r2SCAN predicts that a Si dopant on a Zr site neighboring a Nb dopant on a Zr site (Si(Zr)–Nb(Zr)) in baddeleyite (zirconia) (C1-symmetric defect with net charge 0) has a ⟨d(Si–O)⟩ over 3 O neighbors of the defect Si of 1.657 Å and a net integrated spin magnetization of 1 μ_B.